Computed values

When LaCdGaTiO6 in Pc (start: r²SCAN) is calculated with G₀W₀@r2SCAN, the excess of the least direct gap over the band gap by G0W0 from r2SCAN is 0.06 eV.
When neodymium(III) hydroxide in No. 176 is calculated with G₀W₀@r2SCAN (remark: 4f levels left out), the excess of the least direct gap over the band gap by G0W0 from r2SCAN is 0.00 eV.